{"formula": "Gd₂Si₀.₆₂₅Ge₀.₃₇₅O₅", "sg": "P2₁/c", "case": "random alloy", "xc": "HSE06 hybrid DFT", "calculated band gap [eV]": 6.12}
{"formula": "orthorhombic WO₂Cl₂", "sg": "Pmc2₁", "case": "Se_Cl defect", "xc": "HSE06 hybrid DFT", "remark": "further charges may be stable", "transition level above valence band (0/-1) [eV]": 2.37, "transition level below conduction band (0/-1) [eV]": 0.83}
{"formula": "SnGeO3", "sg": "R-3", "xc": "r2SCAN+rVV10", "exfoliation energy [meV/Å²]": 16.5, "exfoliation energy [meV/atom]": 35, "layer ionisation energy [eV]": 5.93}
{"formula": "AlAs", "case": "Feᵢ diffusion, singly positive, unpaired electrons: 3", "xc": "RPA+ on r2SCAN's orbitals", "migration barrier (in all three dimensions) [eV]": 0.58}
{"formula": "monoclinic PdSnS₄", "sg": "P2/m", "xc": "r2SCAN+rVV10", "layer ionisation energy [eV]": 6.57, "layer electron affinity [eV]": 5.56, "layer thickness between outermost nuclei [Å]": 2.82, "layer spacing in the crystal [Å]": 5.53, "shortest contact between layers [Å]": 3.42}
{"formula": "beta-Si₃N₄", "case": "O_N–O_N complex", "xc": "HSE06 hybrid DFT", "net spin moment (charge +2) [μB]": 0, "net spin moment (charge 0) [μB]": 0}
{"formula": "C20H10F2N2O2", "sg": "P-1", "case": "S on F's site", "xc": "r2SCAN+rVV10 with HSE06 band edges", "transition level above valence band (0/-1) [eV]": 2.04, "transition level below conduction band (0/-1) [eV]": 1.71}
{"formula": "α-quartz SiO2", "sg": "P3221", "case": "C on Si's site next to C on Si's site", "xc": "HSE06 hybrid DFT", "remark": "the host may rearrange around C_Si–C_Si(-1); the host may rearrange around C_Si–C_Si(-2); some electrons of C_Si–C_Si(-2) may be the host's own", "transition level above valence band (-1/-2) [eV]": 7.01, "transition level below conduction band (-1/-2) [eV]": 0.77}
{"formula": "Ru", "case": "Vac_Ru migration, path: the easiest", "xc": "r2SCAN on a learned potential's paths", "migration barrier [eV]": 2.36}
{"formula": "CuAu-I ordered InGaAs₂", "sg": "P4̄m2", "case": "Si_In–Si_Ga complex, ordered arrangement of the alloy atoms", "xc": "HSE06 hybrid DFT", "remark": "Si_Ga–Si_In(+2) can rearrange into a lower defect", "binding energy (positive if they attract) (Si_Ga(+1) + Si_In(+1) → Si_Ga–Si_In(+2)) [eV]": -0.31}
{"formula": "orthorhombic MoCoP (210)", "sg": "Pnma", "case": "P termination above Mo", "xc": "r2SCAN meta-GGA", "tensile surface stress averaged over directions [N/m]": 2.8}
{"formula": "Zr2TiAg", "sg": "P4/mmm", "case": "(101) surface, ending in Ti over Zr and, on the other side, ending in Zr over Ag", "xc": "r2SCAN meta-GGA", "mean surface energy [J/m²]": 1.77, "mean tensile surface stress averaged over directions [N/m]": 2.0}